- NbPtSi [Pnma], Ta replacing Nb (TaNb), 1 in 8: PBEsol N(E) within ~0.4 eV of E_F 0.569 states/eV per atom
- Co2AuCuN [P4/mmm]: r2SCAN N(E) within ~0.4 eV of E_F 0.457 states/eV per atom, spin polarization around the Fermi energy -54.64 %, highest spin magnetic moment among all atomic sites 1.565 μB
- ordered Ba0.5Sr0.5GaAl [P4mm], neutral H at an interstitial site (H_i), 24-atom cell: M06-SX N(E) within ~0.4 eV of E_F 0.210 states/eV per atom
- MgRuO4 [Pnc2]: PBEsol N(E) within ~0.4 eV of E_F 0.622 states/eV per atom
- L12 Fe3Ge, Bi replacing Fe (BiFe), 16.7% Bi: r2SCAN N(E) within ~0.4 eV of E_F 0.617 states/eV per atom, spin polarization around the Fermi energy -50.74 %, net spin magnetic moment per cell 13.08 μB, highest spin magnetic moment among all atomic sites 2.938 μB
- β-dichromium nitride, Ti replacing Cr (TiCr), 1 in 18: optB88-vdW N(E) within ~0.4 eV of E_F 1.076 states/eV per atom
- MgIn2Ga9 [P4/mmm]: LDA N(E) within ~0.4 eV of E_F 0.375 states/eV per atom
- Sc8InS4 [I4/m], neutral Sc interstitial, 26-atom cell: r2SCAN N(E) within ~0.4 eV of E_F 0.700 states/eV per atom
- BaPdGa6 [P4/mmm], Cu replacing Pd (CuPd), 1 in 4: HSE06 N(E) within ~0.4 eV of E_F 0.251 states/eV per atom
- Ca5Cu2Cd [Fmmm], Sr replacing Ca (SrCa) (9-fold site), 1 in 20: PBEsol N(E) within ~0.4 eV of E_F 0.708 states/eV per atom
- VHf2Se4S2 [C2/m]: rVV10 N(E) within ~0.4 eV of E_F 0.465 states/eV per atom, spin polarization around the Fermi energy 75.50 %, highest spin magnetic moment among all atomic sites 1.231 μB, energy relative to the composition-weighted average of VHf2Se6 and VHf2S6 in their P-31m forms 1.112 meV atom⁻¹
- CaLa2Si2 [P4/mbm], Ga replacing Si (GaSi), 1 in 12: r²SCAN+SOC N(E) within ~0.4 eV of E_F 0.516 states/eV per atom
- fluorite-type plutonium dihydride, Zr replacing Pu (ZrPu), 1 in 8: r2SCAN (remark: not the ground state) N(E) within ~0.4 eV of E_F 0.803 states/eV per atom, spin polarization around the Fermi energy 82.53 %, net spin magnetic moment per cell 38.26 μB, highest spin magnetic moment among all atomic sites 5.355 μB
- TaPt12In3 [P4/mmm], Ge replacing In (GeIn) (site 1 of 2), 1 in 6: PBEsol N(E) within ~0.4 eV of E_F 0.441 states/eV per atom
- 4Ha-niobium diselenide, Sb replacing Se (SbSe) (site 4 of 4), 1 in 24: r²SCAN+D3(BJ) N(E) within ~0.4 eV of E_F 0.740 states/eV per atom
- Ti3AlO [Cmcm], neutral Al-on-Ti antisite (AlTi) (15-fold site), 30-atom cell: HISS N(E) within ~0.4 eV of E_F 0.388 states/eV per atom
- MgFePd6 [P4/mmm], In replacing Mg (InMg), 1 in 4: PBEsol N(E) within ~0.4 eV of E_F 0.841 states/eV per atom, spin polarization around the Fermi energy -12.44 %, net spin magnetic moment per cell 16.97 μB, highest spin magnetic moment among all atomic sites 3.270 μB
- Pd2Au8Ag [C2/m]: rev-vdW-DF2 N(E) within ~0.4 eV of E_F 0.322 states/eV per atom
- Zr4Co7Ge6 [Im-3m], Pb replacing Ge (PbGe), 1 in 12: LDA N(E) within ~0.4 eV of E_F 0.596 states/eV per atom
- Pd2Al [Pnma], Mo replacing Pd (MoPd) (site 2 of 2), 6.25% Mo: MS-B86bl N(E) within ~0.4 eV of E_F 0.429 states/eV per atom
- HfZr2Pd4As4 [P1], neutral Pd vacancy (VPd) (site 1 of 4), 33-atom cell: r2SCAN N(E) within ~0.4 eV of E_F 0.223 states/eV per atom
- Ba3ScTi2O9 [P-3m1], Zr replacing Ti (ZrTi), 1 in 4: r2SCAN N(E) within ~0.4 eV of E_F 0.480 states/eV per atom, spin polarization around the Fermi energy -40.80 %, net spin magnetic moment per cell 1.957 μB, highest spin magnetic moment among all atomic sites 0.236 μB
- PdNi2InSb [P3m1], neutral In-on-Pd antisite, 30-atom cell: optPBE-vdW N(E) within ~0.4 eV of E_F 0.496 states/eV per atom
- TiV7 [R-3m], neutral vanadium vacancy (Vac_V) (next to 1 Ti and 13 V), 32-atom cell: HSE06 N(E) within ~0.4 eV of E_F 1.056 states/eV per atom
- In3Te4 [R-3m], Pd substituting for In (site 1 of 2), 1 in 12: SOGGA N(E) within ~0.4 eV of E_F 0.347 states/eV per atom
- Cu5Hg2Ga [Fmmm]: mBEEF N(E) within ~0.4 eV of E_F 0.233 states/eV per atom
- Ra2LaMoO6 [I4/mmm], S replacing O (SO), 1 in 18: PBEsol N(E) within ~0.4 eV of E_F 0.395 states/eV per atom
- ScFeCo2Sb2 [Pmn21], Pd substituting for Co (next to 1 Fe, 4 Sb and 3 Sc), 1 in 8: r²SCAN+rVV10 N(E) within ~0.4 eV of E_F 0.451 states/eV per atom, spin polarization around the Fermi energy 37.82 %, net spin magnetic moment per cell 13.06 μB, highest spin magnetic moment among all atomic sites 3.155 μB
- Ba2SrPd [Immm], Cd substituting for Pd, 20% Cd: r²SCAN+SOC N(E) within ~0.4 eV of E_F 0.915 states/eV per atom
- orthorhombic PtSi [Pnma], Pd substituting for Pt, 6.25% Pd: PBEsol N(E) within ~0.4 eV of E_F 0.240 states/eV per atom
- Hf2ZrTaS8 [C2/m]: vdW-DF-cx N(E) within ~0.4 eV of E_F 0.309 states/eV per atom
- Ta2AuAl [P4/mmm]: r2SCAN N(E) within ~0.4 eV of E_F 0.507 states/eV per atom